Simulation summary

- CF₃ adsorbed on hydroxylated m-HfO₂(-111), 2.3 terminal + 2.3 bridging OH nm⁻², associative (non-dissociative) adsorption at 0.76 nm⁻²: rev-vdW-DF2//r2SCAN+rVV10 (remark: not checked against measurements; a bond of the surface opens) adsorption energy (negative if bound) -0.90 eV
- N-decorated O vacancy near the interface of amorphous Al₂O₃ on amorphous SiO₂, distance from interface 1 into the amorphous Al₂O₃: 0.6 Å: r²SCAN (remark: one site in one model; the glass itself may hold the carrier; an unsure charge correction; the same calculation in HSE06 missed its lab check) transition level above valence band of amorphous Al2O3 (+2/+1) 0.46 eV, transition level above valence band of amorphous Al2O3 (+1/0) 0.67 eV
- amorphous InGaZnO₄ quenched at 270 K/ps, O atom (bonded to 1 In, 1 Ga and 1 Zn; 2.85 Å from the defect) at interstitial H (charge -1; as H on metal; nearest metals Zn at 1.6 Å, Zn at 2.0 Å, In at 2.7 Å, Ga at 2.8 Å and Zn at 3.1 Å): LAK on r2SCAN geometries (remark: such values missed their lab check; a learned potential made the glass; usually not the lowest form at this charge; includes a lasting rearrangement of the glass; the sign means little, as η is near 1) quadrupole coupling C_Q of ¹⁷O 3.89 MHz
- Ge dangling bond with two Ge and one Si back-bond near the SiO₂/Si₀.₂₅Ge₀.₇₅(001) interface, the Si₀.₂₅Ge₀.₇₅ relaxed, Si₀.₂₅Ge₀.₇₅ side of interface 2, d = 0.5 Å: r²SCAN (remark: one site in one model; one charge is only metastable; the same calculation in HSE06 failed its lab check on Si and SiC) transition level above valence band of Si0.25Ge0.75 (+1/0) -0.54 eV
- Si(100)-(2×1), with one F on each dimer atom, recoil ejection of F from the surface, kick 25° from the outward normal at a random open azimuth to the F atom, which has 1 F-Si bond to the surface and is outermost, 1.18 nm² cell at 0 K: r2SCAN molecular dynamics (remark: this method missed its lab check on differences between elements' cohesive energies; from the kinematics of one elastic head-on hit from behind, so not a sputtering threshold) minimum He ion energy to give the threshold recoil 12.8 eV, minimum Ne ion energy to give the threshold recoil 7.34 eV, minimum Ar ion energy to give the threshold recoil 8.39 eV, minimum Kr ion energy to give the threshold recoil 12.2 eV, minimum Xe ion energy to give the threshold recoil 16.6 eV, minimum electron energy to give the threshold recoil 60.0 keV
- the reaction cyclo[C(CCH)CCHCHCH]* → cyclo[C(CC)CCHCHCH]* + H* on Al/Co-terminated CoAl(110): rev-vdW-DF2 (remark: not checked against measurements) reaction energy (each species adsorbed separately) 0.17 eV
- Ru (0001), bare, reaction Mo(cht)(CO)3 → Mo(cht)(CO)2* + CO* (Mo(cht)(CO)3 = tricarbonyl(cycloheptatriene)molybdenum), 1.01 nm² supercell, gas pressure 10 Pa: transition-state theory on r2SCAN+rVV10 (remark: this method missed its lab check on sticking probabilities; a higher saddle may lie on the way; a lower path may exist; the adsorbed molecule has a nearly broken bond) log10 of the prefactor of the reaction from the adsorbed state in s⁻¹ (250 °C) 12.8, log10 of the rate constant of the reaction from the adsorbed state in s⁻¹ (250 °C) 6.5
- bare RuAl(110), surface Al atom (bonded to 6 Ru and 4 Al, and to Al of the adsorbate; 0.1 Å below the adsorbate-free surface's top heavy atom) beside intact adsorbed AlMeCl2, coverage 1.00 per nm²: RPBE ΔSCF on r2SCAN+rVV10 geometries (remark: its lab check passed, but had no case like this; at best metastable, as a reacted form is lower) core-level Al 2p3/2 binding-energy shift (relative to the substrate's own line) 0.14 eV
- gas-phase reaction Mo(NtBu)2(NMe2)2 + NH3 → Mo(NtBu)2(NH2)(NMe2) + HNMe2: ωB97M-V//PBE0-D3(BJ) (remark: not checked against measurements) reaction enthalpy at 298 K 12.2 kJ/mol, Gibbs energy of reaction at 298 K and 1 bar 3 kJ/mol, Gibbs energy of reaction at 500 K and 1 bar -5 kJ/mol, Gibbs energy of reaction at 700 K and 1 bar -13 kJ/mol
- the gas-phase silylation Nb(CH3)3Cl2 + Si2H6 → Nb(SiH3)(CH3)3Cl + SiH3Cl: transition-state theory with Eckart tunneling on ωB97M-V//ωB97X-D3(BJ) (remark: not checked against measurements) log10 of the rate constant in cm³ molecule⁻¹ s⁻¹ (100 °C, high-pressure limit) -39.4, log10 of the rate constant in cm³ molecule⁻¹ s⁻¹ (200 °C, high-pressure limit) -34.4, log10 of the rate constant in cm³ molecule⁻¹ s⁻¹ (300 °C, high-pressure limit) -31.0, log10 of the rate constant in cm³ molecule⁻¹ s⁻¹ (400 °C, high-pressure limit) -28.6
- an adlayer of atomic P on Si-terminated PtSi(011) (axes b < a < c), 1.58 nm² cell: RPBE//rev-vdW-DF2 (remark: not checked against measurements) mean formation energy per adsorbate (0.6 per nm², against PH3(g) and H2(g)) 0.16 eV, mean formation energy per adsorbate (2.5 per nm², against PH3(g) and H2(g)) -0.22 eV, mean formation energy per adsorbate (5.1 per nm², against PH3(g) and H2(g)) -0.20 eV, mean formation energy per adsorbate (7.6 per nm², against PH3(g) and H2(g)) -0.24 eV, mean formation energy per adsorbate (10.1 per nm², against PH3(g) and H2(g)) -0.12 eV
- amorphous phase of In-Ga-Zn-O with 2:1:1 cation stoichiometry, Zn atom (neighbours O at 1.89, 1.91 and 2.06 Å; H at 1.66 Å; nearest metal In at 2.88 Å; 1.66 Å from the defect) at an O vacancy holding one H (charge -1; as H on metal; the missing O was bonded to 3 In and 1 Zn; nearest metals Ga at 1.6 Å, In at 1.7 Å, In at 2.4 Å, Zn at 3.0 Å and In at 3.6 Å): r2SCAN ΔSCF (remark: not checked against measurements; a learned potential made the glass; metals trap two of the electrons, and in HSE06 such forms are almost never as stable as charge +1; without the cell's charged background, about 0.2 eV higher per unit of positive charge) core-level Zn 2p binding-energy shift (relative to its element's mean in the defect-free film) 0.09 eV